Simulation summary

Task: estimate the PBEsol result for polar orthorhombic (Pca21) HfO2 with C on 1.56% of the anion sites and compensating vacancies on 1.56% of the O sites (stress-free, Hf32CO62 cell) (remark: not checked against measurements).
Answer: mean optical permittivity 5.28

Q: What does LDA give for monoclinic HfO2, space group P21/c, doped with holmium (6.25% of cation sites) and containing 1.56% compensating oxygen vacancies (stress-free, one quasi-random Hf30Ho2O63 cell) (remark: not checked against measurements)?
A: The mean optical permittivity is 4.90.

Q: What does HSE06 give for monoclinic HfO2, space group P21/c, doped with holmium (18.8% of cation sites) and containing 4.69% compensating oxygen vacancies (stress-free, one quasi-random Hf26Ho6O61 cell) (remark: not checked against measurements)?
A: The mean optical permittivity is 4.11.